Calculated properties

PbLaFe2O6 (Imm2)
functional: r²SCAN+U
bare plasma frequency ω_pl: 2.50 eV
v_F,rms: 5.05 ×10⁵ m/s
product of electrical resistivity ρ and carrier mean free path λ: 41.7 ×10⁻¹⁶ Ω m²
minimum plasma frequency: 2.34 eV
largest principal value of ω_p: 2.61 eV
resistivity × MFP along the best axis: 38.6 ×10⁻¹⁶ Ω m²

LiSn(NH2)3 (P21/c)
functional: r²SCAN+rVV10
effective electron mass at 19° to the ab-plane normal: 0.44 m_e
effective mass of electrons along the crystallographic b axis: 1.3 m_e
electron mass 19° off the a-axis: 2.3 m_e

KSrInCl6 (P-31c)
functional: r²SCAN+rVV10
centre of gravity of the occupied Cl 3p states with respect to the top of the valence band: -0.92 eV

ScNi4Ga (F-43m)
functional: r2SCAN meta-GGA
compression modulus: 171 GPa